[r2SCAN+rVV10] GdPSe3S in P-1: number of 3p electrons per sulfur atom in filled states = 4.5, VBM-referenced center of mass of the occupied S 3p partial DOS = -2.88 eV